Within r²SCAN with HSE06 band edges, a substitutional P impurity at the Ge site in orthorhombic BaGe2 (4c position, (x, y, z) = (0.2, 0.25, 0.46), growth chemical potentials minimizing the defect's E_form) (remark: further charges may be stable) is found to have a formation energy with Fermi level in mid gap of 0.39 eV.
Within r²SCAN+rVV10 with HSE06 band edges, a substitutional F impurity at the Te site in rhombohedral Zn2TeSe (space group R3m, rhombohedral) (in the growth environment that most promotes this defect) is found to have a formation energy with Fermi level in mid gap of 1.30 eV.
Within r²SCAN with HSE06 band edges, interstitial O in monoclinic Ta2Ca2O7 (space group C2/m, monoclinic) (in the growth environment that most promotes this defect) is found to have a formation energy with Fermi level in mid gap of 1.60 eV.
Within r²SCAN with HSE06 band edges, O on Sb's site in NbFeSb (space group F-43m) (in the growth that favours it most) (remark: further charges may be stable) is found to have a formation energy with Fermi level in mid gap of 6.36 eV.